Computed values

According to r2SCAN, an In atom (with a share of the trapped electrons; neighbours O at 2.10, 2.20, 2.36 and 2.37 Å; nearest metal Ga at 2.64 Å; 2.53 Å from the defect) at interstitial H (charge -1; as a hydroxyl; nearest metals Zn at 2.4 Å, Zn at 2.4 Å, In at 2.5 Å, Ga at 2.6 Å and In at 2.6 Å) in amorphous InGaZnO4 (cooled at 270 K/ps) (remark: not checked against measurements; a learned potential made the glass; metals trap two of the electrons, and in HSE06 such forms are almost never as stable as charge +1; without the cell's charged background, about 0.2 eV higher per unit of positive charge; with the core hole its sign may differ) has an initial-state In 1s core-level shift (CLS) from the mean In binding energy in the defect-free film of 0.28 eV and an initial-state contribution to the In 1s binding energy shift, referenced to the same atom with no defect present of 0.10 eV.